First-principles data

Mg_5 on the α-cristobalite SiO2(101) surface, surface F concentration 4.9 nm⁻², lowest form found, unreacted with the surface by DFT (PBEsol) (remark: the same calculation in r2SCAN+rVV10 missed its lab check) -> average adatom–adatom binding energy per atom of the cluster, isolated-adatom reference (positive = attractive) 0.44 eV, single-atom removal energy, referenced to an isolated adatom on the surface 0.49 eV, ΔE per atom relative to bulk metal 1.22 eV, mean adsorption energy per atom relative to free atoms (positive = exothermic) 0.49 eV, energy required to break up into separate 3- and 2-atom clusters on the surface 1.41 eV
OH-terminated monoclinic HfO2(001) (7.6 bridging OH nm⁻²), band of the antisymmetric Hf-O stretch of O bonded to three Hf (mixed with the bend of OH bonded to two Hf; the highest in wavenumber of 3 such; one mode per cell) at the reacting site after the step O-H* + O-HfCl3* → (O)2HfCl2* + HCl (earlier: HfCl4 binds at O-H and loses Cl as HCl; one surface proton had also moved), 1.1 nm² cell by DFT (PBEsol) (remark: such values missed their lab check in r2SCAN+rVV10; the product may have lower forms) -> harmonic vibrational wavenumber ν̃ 733 1/cm
corundum (Al2O3), Al-site Si next to Al-site Si, charge +1, spin 1/2, about C1 symmetry, nucleus: Si with 6 O at 1.70 to 1.89 Å, part of the defect, 3.77 Å from the atom with the most spin by HSE06 hybrid DFT (remark: this charge is never the stable one) -> Voronoi atomic spin population ρ 0.006 electrons, site-projected net spin of s character (PAW sphere) 0.003 electrons, p-orbital spin population in the atom's PAW sphere 0.002 electrons, d-projected spin magnetization within the atom's PAW sphere 0.001 electrons
clean Ru(0001), band of the symmetric C-H stretch of CH3 bonded to N (one mode per cell) at the reacting site after the step NMe2* → NMe* + CH3* (earlier: NMe2 is adsorbed alone), 1.0 nm² cell by r²SCAN+rVV10 (remark: the product may have lower forms) -> mean length of the bonds involved in the stretch 1.095 angstrom, bond-projected interatomic force constant in Cartesian coordinates 29.1 eV/Å²
reaction Ni(Me-amd)2* → Ni(Me-amd)* + Me-amd* on Ni/Si-terminated NiSi(111) precovered with 5.2 Cl per nm², 1.54 nm² cell, Me-amd: N,N'-dimethylacetamidinate by harmonic transition-state theory on r²SCAN+rVV10//rev-vdW-DF2 (remark: the same calculation in rev-vdW-DF2 missed its lab check on clean surfaces' barriers; the layer rearranges into a higher form than its reference, and a lower one may exist; the saddle has no imaginary mode on a rigid slab; the surface itself rearranges; the search may have missed a lower arrangement of the layer; may be too fast, as any rise to the separated fragments isn't counted) -> log10 of the rate constant of the forward reaction in s⁻¹ at 200 °C 11.1, log10 of the rate constant of the forward reaction in s⁻¹ at 300 °C 11.4, log10 of the rate constant of the forward reaction in s⁻¹ at 400 °C 11.6